DFT results

- RuRhCrFeP4 (Pm, #6): GGA-PBEsol density 7.350 g/cm³, mean distance to the nearest neighbour 2.275 Å, lattice constant a 5.361 Å, lattice constant b 3.065 Å, lattice constant c 5.991 Å, β of the conventional cell 90.35 °
- Na4Zn2TiSnS2Se6 (Cm, #8): GGA-PBEsol (remark: doubtful) hole mass (harmonic mean over directions) 1.009 m_e
- SrSiAs2 (I-42d, #122), (110)-oriented surface, 7.5 Å thick layer: N12-SX calculated smallest direct gap 2.001 eV
- Y2Ru3Cu (R-3m, #166), neutral antisite Y on the Cu sublattice, supercell of 24 atoms: GGA-PBEsol density of states within about 0.4 eV of the Fermi level 1.010 states/eV per atom